formula; symmetry; case; method; remark; result
YNiSn(10-10) surface; P-62m; film thickness 6.2 Å; HSE06 hybrid DFT; -; work function 3.25 eV
indium antimonide-IV; Cmcm; -; vdW-DF-cx; -; density of states within about 0.4 eV of the Fermi level 0.349 states/eV per atom
Co2FeSi; Fm-3m; Ge substituting for Co, 1 in 16; r2SCAN meta-GGA; -; "lattice constant a 5.636 Å; mean distance from the doped site to its 8 nearest neighbours 2.520 Å; change in volume per atom 1.983 %"
Rb3ZnH5; I4/mcm; Sb substituting for Zn, 1 in 4; GW (G₀W₀@HSE06); doubtful; calculated widest gap near the Fermi level 2.639 eV
Co2Ni2Cu; -; (10-10) film, about 8 Å thick (on the ordered crystal's own axes), with Pd for the outermost Ni; HSE12s; -; calculated band gap 0.00 eV
RbSrSb; P4/nmm; (100) surface, 8.4 Å film; TASK; -; ionization potential 3.04 eV
Ca2LaAlN; P4/mmm; Ca_La^{0} center, 30-atom supercell, referenced to the pure elements; DFT (PBEsol); -; formation energy 0.44 eV
TiZr2TaSe8; P2/m; -; HSE06+D3(BJ); -; formation energy -1.29 eV/atom